## H-passivated AlN(0001), except at the reaction site, reaction In(CH3)3(g) + NH2* → NH(In(CH3)2)* + CH4(g) (exchange with a surface group; the two bonds swap partners) at a surface Al atom, 3/4 ML H, with an H-terminated Al neighbour, 1.00 nm² supercell
r2SCAN+rVV10 results
remark: not checked against measurements; a lower path may exist; other bonds change too; the surface rearranged as it relaxed
activation barrier (from the start of the path): 2.22 eV
transition-state energy (relative to the separated reactants): 0.16 eV
reverse barrier (from the adsorbed products): 2.57 eV

## intermediate of the gas-phase reaction Ru(C2H5)Cp(CO)2 + Si(OH)3(Si(OH)3) → Ru(Si(OH)3)(C2H5)(CO)2 + Si(OH)3(cyclo[CHCHCHCHCH]), singlet, whose only reacting bonds are the old Ru-C and the new Ru-Si; second reactant: a molecular model of an oxygen vacancy, which is an Si-Si bond; surface modeled: silica
ωB97X-D3(BJ) results
entropy at 298 K and 1 bar relative to the separated reactants: -218.5 J/(mol K)
Ru-Si distance (additional bond between the two reactants): 2.35 Å
Ru-Si Mayer bond order (additional bond between the two reactants): 0.86
C-Si distance (additional bond between the two reactants): 2.54 Å
C-Si Mayer bond order (additional bond between the two reactants): 0.18
total Hirshfeld charge on the first reactant's atoms: 0.21 e

## the reaction MoCp(CO)2(NO)* → MoCp(CO)2* + NO* on Mo(110) precovered with 4.6 NH per nm², 1.75 nm² cell
optB88-vdW//rev-vdW-DF2 results
remark: the same calculation in rev-vdW-DF2 missed its lab check on clean surfaces' barriers; the saddle has no imaginary mode on a rigid slab; a lower path, on which other bonds change too, may exist
energy of the transition state relative to the gas-phase reactant: -4.41 eV
energy of the transition state less that on the clean surface, both relative to the gas: 1.02 eV

## solid In2(C4H11OSi)2(CH2SiMe3)4 (C4H11OSi has SMILES C[Si](C)(C)C[O-], CH2SiMe3 has SMILES C[Si](C)(C)[CH2-]), hypothetical molecular crystal isostructural with its gallium counterpart, space group P$\bar{1}$, 2 formula units per primitive cell
PBE0-D4//rev-vdW-DF2 results
remark: the same calculation in rev-vdW-DF2 missed its lab check on differences between like compounds; melting and decomposition are ignored; this method overstates metal-organics' vapor pressures, on average over tenfold; a very soft mode may overstate the entropy and pressure
log10 of the vapor pressure in Pa (25 °C): -4.0
log10 of the vapor pressure in Pa (125 °C): 2.3
log10 of the vapor pressure in Pa (175 °C): 4.4
log10 of the vapor pressure in Pa (225 °C): 6.0
sublimation temperature at a vapor pressure of 1 Torr: 395 K